First-principles data

[optB88-vdW//r2SCAN+rVV10] distorted bare cubic TaN(100) surface, tris(acetylacetonato)ruthenium adsorbed, 1.54 nm² cell (remark: not checked against measurements; a structure isn't fully relaxed; crowded by its periodic images; its electronic state is in doubt; the adsorbed molecule has a nearly broken bond; the ideal slab's distortion is peculiar to this cell): molecular adsorption energy (negative if bound) = -6.52 eV
[r2SCAN+rVV10] amorphous HfO2 with 6.7 OH/nm², MoCl5 adsorbed on a full inhibitor layer of bis(dimethylamino)dimethylsilane (bound by SiMe2(NMe2)2 + H* → SiC4H12N* + C2H7N; 1.7 per nm²), less one molecule per cell,, 1.19 nm² cell (remark: not checked against measurements; its electronic state is in doubt; one patch of a glass that a learned potential made): molecular adsorption energy (negative if bound) = -0.95 eV
[r2SCAN+rVV10] clean W(110) surface, Mo(CO)6 adsorbed on a full inhibitor layer of 1-octanethiol (bound by OctSH → C8H17S* + ½ H2; 6.1 per nm²), less one molecule per cell,, 1.48 nm² cell (remark: not checked against measurements): molecular adsorption energy (negative if bound) = -0.34 eV
[HSE06-D3(BJ)//r2SCAN+rVV10] β-Si3N4(0001) terminated with 6.0 Cl/nm² and 6.0 NH/nm², RuO4 adsorbed, 1.50 nm² cell (remark: not checked against measurements): molecular adsorption energy (negative if bound) = -0.33 eV
[RPBE//r2SCAN+rVV10] bare NiAl(110), MoOCl4 adsorbed, 0.92 nm² cell (remark: not checked against measurements): molecular adsorption energy (negative if bound) = -1.18 eV
[optB88-vdW//r2SCAN+rVV10] clean Ru(0001) surface, trihydrido(trimethylamine)aluminium adsorbed on a full inhibitor layer of butanethiol (bound by BuSH → C4H9S* + ½ H2; 5.7 per nm²), less one molecule per cell,, 1.57 nm² cell (remark: not checked against measurements): molecular adsorption energy (negative if bound) = -0.64 eV
[rev-vdW-DF2//r2SCAN+rVV10] AlN(0001), with NH2 on three in four of the top Al atoms and NH3 on the rest, carrying the product of N-H* + MoO2(acac)2 → N-MoO(OH)(acac)2*, H2 adsorbed, 1.00 nm² cell (remark: not checked against measurements; the polar slab has an unscreened field; the precursor's own reaction is doubtful; the reference surface relaxed to a lower form): molecular adsorption energy (negative if bound) = -0.13 eV
[optB88-vdW//r2SCAN+rVV10] amorphous Al2O3 with 7.2 OH/nm², MoCl5 adsorbed on a full inhibitor layer of FC6H4NH2 (bound by FC6H4NH2 + OH* → C6H5NF* + H2O; 3.6 per nm²), 1.11 nm² cell (remark: not checked against measurements; one patch of a glass that a learned potential made; the adsorbed precursor is ionized, so this holds only at about one per cell; the slab has a lower form): molecular adsorption energy (negative if bound) = -1.03 eV
[optB88-vdW//r2SCAN+rVV10] clean (100)-oriented TiN surface, tricarbonyl(trimethylenemethane)ruthenium adsorbed on a full inhibitor layer of iodoethane (bound by EtI → C2H5* + I*; 1.7 per nm²), less one molecule per cell,, 1.78 nm² cell (remark: not checked against measurements; a better pose may have been missed; its electronic state is in doubt): molecular adsorption energy (negative if bound) = -1.14 eV
[ωB97M-V//r2SCAN+rVV10] Si0.5Ge0.5(100) surface with each dimer's Si bearing OH and its Ge bearing H, on alternate sides of the dimer row, HfCl4 adsorbed on a full inhibitor layer of (dimethylamino)trimethylsilane (bound by SiMe3(NMe2) + H* → SiC3H9* + C2H7N; 3.3 per nm²), 1.22 nm² cell (remark: not checked against measurements; one random arrangement of the alloy): molecular adsorption energy (negative if bound) = -0.41 eV
[r2SCAN+rVV10] methylated amorphous SiO2 (a model of SiOCH), with 2.8 Si-CH3 and 1.4 OH per nm², Co(CO)3(NO) adsorbed on a full inhibitor layer of (dimethylamino)trimethylsilane (bound by SiMe3(NMe2) + H* → SiC3H9* + C2H7N; 0.7 per nm²), 1.45 nm² cell (remark: not checked against measurements; one patch of a glass that a learned potential made; the slab may have a lower form): molecular adsorption energy (negative if bound) = -0.55 eV
[rev-vdW-DF2//r2SCAN+rVV10] clean Cu(111) surface, dimethylbis(methylcyclopentadienyl)hafnium adsorbed on a full inhibitor layer of aniline (bound by aniline → C6H6N* + ½ H2; 5.4 per nm²), 1.48 nm² cell (remark: not checked against measurements): molecular adsorption energy (negative if bound) = -0.46 eV
[optB88-vdW//r2SCAN+rVV10] wurtzite CoO(0001) with 5.7 bridging OH per nm² (a model of cobalt's native oxide), HfCl4 adsorbed on a full inhibitor layer of acetylacetone (enol) (bound by Hacac + OH* → C5H7O2* + H2O; 2.8 per nm²), less one molecule per cell,, 1.40 nm² cell (remark: not checked against measurements; includes a rearrangement of the surface; this method nearly closes the oxide's gap): molecular adsorption energy (negative if bound) = -3.27 eV
[r2SCAN+rVV10] Co(0001), with a full layer of H in fcc hollows, Mo(CO)6 adsorbed, 0.84 nm² cell (remark: not checked against measurements): molecular adsorption energy (negative if bound) = -0.46 eV
[r2SCAN+rVV10] clean Mo(110) surface, H2 adsorbed on a full inhibitor layer of C6H6 (bound by C6H6 → C6H5* + ½ H2; 2.6 per nm²), 1.54 nm² cell (remark: this method missed its lab check on layers' densities and losses): molecular adsorption energy (negative if bound) = -0.09 eV
[HSE06-D3(BJ)//r2SCAN+rVV10] model native oxide of W: a-WO3, 4.1 OH nm⁻², H2O adsorbed on a full inhibitor layer of butylphosphonic acid (bound by BuPO3H2 + OH* → PC4H10O3* + H2O; 1.4 per nm²), 1.46 nm² cell (remark: r2SCAN+rVV10 missed its lab check on layers' densities and losses; one patch of a glass that a learned potential made): molecular adsorption energy (negative if bound) = -0.60 eV